DFT results

In6As5Sb (P3m1), -4.5% biaxial strain in the (11-20) plane by LDA → energy relative to the unstrained cell 39.30 meV/atom, mean in-plane stress, positive in tension -4.957 GPa
GeSiO₄ (Cmmm), biaxially strained by +3% in the (001) plane by PBE+D3 → energy relative to the unstrained cell 17.52 meV/atom, mean in-plane stress, positive in tension 9.755 GPa
Ga₂BAs₃ (P3m1), +2% (0001) biaxial strain, out-of-plane dimension fixed by MACE-MPA-0 (machine-learned potential) → energy relative to the unstrained cell 8.527 meV/atom, mean in-plane stress, positive in tension 3.206 GPa
RuIrCo₂ (C2/m), -0.8% uniaxial strain parallel to [010] by PET-OMat-S (machine-learned potential) → energy relative to the unstrained cell 0.990 meV/atom, uniaxial stress, positive in tension -3.164 GPa
YF₃ (Pnma), biaxially strained by +1.5% in the (001) plane by PET-OMAD-S (machine-learned potential) (remark: doubtful: it relaxed to a cell whose proportions differ from the given one's by over 8%) → energy relative to the unstrained cell 3.028 meV/atom, mean in-plane stress, positive in tension 2.778 GPa
Ba₂SrTi₃O₉ (Cmmm), -1.5% uniaxial strain parallel to [001] by rigid-ion Morse (force field) → energy relative to the unstrained cell 1.318 meV/atom, uniaxial stress, positive in tension -2.271 GPa
GeSi₂N₄ (P2₁/m), -1.6% uniaxial strain parallel to [010] by PET-OMat-S+D3(BJ) (machine-learned potential) → energy relative to the unstrained cell 4.041 meV/atom, uniaxial stress, positive in tension -7.338 GPa
Si5C4Ge (I-4), +0.5% biaxial strain in the (001) plane by rev-vdW-DF2 → energy relative to the unstrained cell 0.633 meV/atom, mean in-plane stress, positive in tension 1.653 GPa
Ga₄As₃Sb (R3m), biaxially strained by -1.6% in the (0001) plane by GGA-PBEsol → energy relative to the unstrained cell 5.998 meV/atom, mean in-plane stress, positive in tension -2.433 GPa
Ti₂Pt₂GeSi (P4̄m2), biaxially strained by +1.5% in the (001) plane by LDA → energy relative to the unstrained cell 4.872 meV/atom, mean in-plane stress, positive in tension 3.126 GPa
InScN₂ (P3m1), -2% uniaxial strain parallel to [11̄00] by rev-vdW-DF2 → energy relative to the unstrained cell 2.510 meV/atom, uniaxial stress, positive in tension -2.606 GPa
Zr₃Cu₄Ge₂ (P6̄2m), +1% uniaxial strain parallel to [11̄00] by PET-MAD-S 1.6 (machine-learned potential) → energy relative to the unstrained cell 0.655 meV/atom, uniaxial stress, positive in tension 1.368 GPa